Computed values

Sc3VO4Br4 in Fmm2, #42, at 1.5 GPa; vdW-DF2; highest spin magnetic moment among all atomic sites: 1.804 μB
beta-KrF2; rVV10; mean atomic volume: 19.7 Å3/atom